{"formula": "amorphous In-Ga-Zn-O (In:Ga:Zn = 1:3:6)", "case": "O atom (bonded to 1 In, 1 Ga and 1 Zn; 1.65 Å from the defect) at interstitial H (charge -1; as a hydroxyl; nearest metals Zn at 2.4 Å, In at 2.6 Å, Ga at 2.6 Å, Ga at 2.6 Å and Zn at 2.7 Å)", "xc": "LAK on r2SCAN geometries", "remark": "such values missed their lab check; a learned potential made the glass; metals trap two of the electrons, and in HSE06 such forms are almost never as stable as charge +1", "NQCC C_Q for ¹⁷O [MHz]": 3.75}
{"formula": "amorphous In-Ga-Zn-O (In:Ga:Zn = 3:1:1)", "case": "O atom (bonded to 1 In and 2 Ga; 2.43 Å from the defect) at an O vacancy (charge +2; the missing O was bonded to 1 In, 1 Ga and 1 Zn; nearest metals In at 2.1 Å, Ga at 2.1 Å, Zn at 2.4 Å, In at 3.2 Å and Ga at 3.3 Å)", "xc": "HSE06 on r2SCAN geometries", "remark": "such values missed their lab check; a learned potential made the glass", "NQCC C_Q for ¹⁷O [MHz]": 5.87}
{"formula": "amorphous In-Ga-Zn-O (In:Ga:Zn = 1:4:1)", "case": "O atom (bonded to 2 In, 1 Ga and 1 Zn at 1.94 to 2.16 Å), pristine, quenched model 4", "xc": "LAK on r2SCAN geometries", "remark": "such values missed their lab check; a learned potential made the glass", "NQCC C_Q for ¹⁷O [MHz]": 1.91}
{"formula": "amorphous gallium-zinc oxide (2:1 Ga:Zn)", "case": "O atom (bonded to 2 Ga and 1 Zn at 1.84 to 1.90 Å), pristine, quenched model 4", "xc": "r2SCAN with semicore states", "remark": "such values missed their lab check; a learned potential made the glass", "NQCC C_Q for ¹⁷O [MHz]": 4.01}
{"formula": "amorphous indium-zinc oxide (2:1 In:Zn)", "case": "O atom (neighbours Zn at 1.92 Å (which has 5 O), Zn at 1.94 Å (4 O), In at 2.15 Å (4 O); 3.05 Å from the defect) at an O vacancy holding one H (charge +1; as H on metal; the missing O was bonded to 3 In; nearest metals In at 1.7 Å, In at 2.0 Å, In at 3.3 Å, Zn at 3.5 Å and In at 3.6 Å)", "xc": "HSE06 on r2SCAN geometries", "remark": "such values missed their lab check; a learned potential made the glass; includes a lasting rearrangement of the glass", "NQCC C_Q for ¹⁷O [MHz]": 3.74, "EFG asymmetry parameter η": 0.22}
{"formula": "amorphous In-Ga-Zn-O (In:Ga:Zn = 3:2:1)", "case": "O atom (bonded to 2 In and 1 Zn; 2.95 Å from the defect) at an O vacancy holding one H (charge +1; as H on metal; the missing O was bonded to 3 In; nearest metals In at 2.0 Å, In at 2.5 Å, In at 3.2 Å, In at 3.3 Å and Ga at 3.5 Å)", "xc": "LAK on r2SCAN geometries", "remark": "such values missed their lab check; a learned potential made the glass", "NQCC C_Q for ¹⁷O [MHz]": 3.93}
{"formula": "amorphous indium-zinc oxide (5:1 In:Zn)", "case": "O atom (bonded to 4 In at 2.07 to 2.24 Å), pristine, quenched model 7", "xc": "LAK on r2SCAN geometries", "remark": "such values missed their lab check; a learned potential made the glass; the sign means little, as η is near 1", "NQCC C_Q for ¹⁷O [MHz]": 2.10}
{"formula": "amorphous In-Ga-Zn-O (In:Ga:Zn = 2:3:1)", "case": "O atom (bonded to 1 In and 2 Ga; to 2 In and 2 Ga without the defect; 2.80 Å from the defect) at an O vacancy with one H 2.9 Å away (charge -1; as H on metal; the missing O was bonded to 2 In and 2 Ga; the metals nearest to the vacant site are Zn at 0.9 Å, In at 2.2 Å, In at 2.4 Å, Ga at 2.6 Å and Zn at 3.4 Å)", "xc": "LAK on r2SCAN geometries", "remark": "such values missed their lab check; a learned potential made the glass; metals trap two of the electrons, and in HSE06 such forms are almost never as stable as charge +1", "NQCC C_Q for ¹⁷O [MHz]": -4.18}
{"formula": "amorphous gallium-zinc oxide (5:1 Ga:Zn)", "case": "O atom (bonded to 3 Ga at 1.85 to 1.89 Å) (the 2nd highest in coupling of 3 such), pristine, quenched model 6", "xc": "LAK on r2SCAN geometries", "remark": "such values missed their lab check; a learned potential made the glass", "NQCC C_Q for ¹⁷O [MHz]": 5.05}
{"formula": "amorphous In-Ga-Zn-O (In:Ga:Zn = 1:2:1)", "case": "O atom (bonded to 1 In, 1 Ga and 1 Zn; to 2 In, 1 Ga and 1 Zn without the defect; 3.02 Å from the defect) at interstitial H (charge -1; as a hydroxyl; nearest metals Zn at 2.3 Å, Zn at 2.4 Å, Zn at 2.6 Å, Ga at 2.8 Å and Ga at 3.5 Å)", "xc": "HSE06 on r2SCAN geometries", "remark": "such values missed their lab check; a learned potential made the glass; metals trap two of the electrons, and in HSE06 such forms are almost never as stable as charge +1; includes a lasting rearrangement of the glass", "NQCC C_Q for ¹⁷O [MHz]": 4.81}
{"formula": "amorphous In-Zn oxide (In:Zn = 1:2)", "case": "O atom (bonded to 2 In and 2 Zn; 2.67 Å from the defect) at interstitial H (charge -1; as H on metal; nearest metals Zn at 1.7 Å, In at 2.0 Å, Zn at 2.7 Å, In at 2.8 Å and Zn at 2.9 Å)", "xc": "r²SCAN", "remark": "such values missed their lab check; a learned potential made the glass; usually not the lowest form at this charge; includes a lasting rearrangement of the glass", "NQCC C_Q for ¹⁷O [MHz]": -3.96, "EFG asymmetry parameter η": 0.34}
{"formula": "amorphous In-Ga-Zn-O (In:Ga:Zn = 2:1:3)", "case": "O atom (bonded to 4 Zn at 1.92 to 1.98 Å), pristine, quenched model 7", "xc": "r2SCAN with semicore states", "remark": "such values missed their lab check; a learned potential made the glass; the sign means little, as η is near 1", "NQCC C_Q for ¹⁷O [MHz]": -1.60}